Simulation summary

* monoclinic AlAg2Cu5 intermetallic (C2/m, no. 12): PET-OMat-S (machine-learned potential) lowest zone-centre optic mode frequency (negative when imaginary) 69.77 cm^-1
* cubic tin magnesium sulfide (Sn3MgS4) (Pm-3m, no. 221): PET-OMat-S (machine-learned potential) lowest zone-centre optic mode frequency (negative when imaginary) -94.90 cm^-1
* C22F14 (C2/m), at 8 GPa: rVV10 lowest zone-centre optic mode frequency (negative when imaginary) 29.10 cm^-1
* WRh2 (I4/mmm): HSE06 lowest zone-centre optic mode frequency (negative when imaginary) 138.5 cm^-1
* cubic Au2Ga intermetallic (Fm-3m, no. 225): PET-OMat-S (machine-learned potential) lowest zone-centre optic mode frequency (negative when imaginary) 78.21 cm^-1
* MgIn2SiSn2 (Ibam): PET-OMat-S (machine-learned potential) (remark: doubtful: it relaxed to a cell whose proportions differ from the given one's by over 8%) lowest zone-centre optic mode frequency (negative when imaginary) -32.23 cm^-1
* hexagonal tantalum antimonide (Ta5Sb) (P-62m, no. 189): PBEsol lowest zone-centre optic mode frequency (negative when imaginary) 40.40 cm^-1
* triclinic Cd2NiC10N4O8H14Cl4 (P-1, no. 2): PBEsol lowest zone-centre optic mode frequency (negative when imaginary) 47.28 cm^-1
* rhombohedral Ni4Sn intermetallic (R-3m, no. 166): r²SCAN lowest zone-centre optic mode frequency (negative when imaginary) 81.58 cm^-1
* tetragonal nickel zinc arsenide (Ni9ZnAs2) (P4/mmm, no. 123): PBEsol lowest zone-centre optic mode frequency (negative when imaginary) 92.27 cm^-1
* tetragonal BaMgPH (P4/nmm, no. 129): PBEsol lowest zone-centre optic mode frequency (negative when imaginary) 80.94 cm^-1, ε∞ (isotropic average) 7.092, mean long-wavelength refractive index 2.663
* trigonal CdGeTeO6 (P312, no. 149): SevenNet-l3i5 (machine-learned potential) lowest zone-centre optic mode frequency (negative when imaginary) 111.3 cm^-1
* tetragonal PbGeAs2 (P-4m2, no. 115): PBEsol lowest zone-centre optic mode frequency (negative when imaginary) 32.85 cm^-1
* YAuO2 (P63/mmc), -3% uniaxial strain along [11-20]: PBEsol lowest zone-centre optic mode frequency (negative when imaginary) 25.38 cm^-1, ε∞ (isotropic average) 5.803, mean long-wavelength refractive index 2.409
* trigonal ordered Mg0.5Cd0.5S (P3m1, no. 156), at the lattice parameters of MgZnS2: PBEsol lowest zone-centre optic mode frequency (negative when imaginary) 27.40 cm^-1
* tetragonal LaAu2Zn2 intermetallic (I4/mmm, no. 139): MACE-MPA-0 (machine-learned potential) lowest zone-centre optic mode frequency (negative when imaginary) 49.88 cm^-1